clean Si$_{0.5}$Ge$_{0.5}$(100)-p(2×2) with buckled dimers, surface Si atom (bonded to 3 Ge, and to Cl of the adsorbate; 0.5 Å below the adsorbate-free surface's top heavy atom) beside reacted SiHCl3 (split into Cl2HSi (on Ge) and Cl (on Si)), adsorbed at an areal density of 0.82/nm² by r2SCAN+rVV10 (remark: one random arrangement of the alloy; other products may be lower) -> d$_{min}$(Si–Ge) 2.40 Å, longest Si–Ge bond 2.45 Å, Si–Cl(ads) bond length 2.08 Å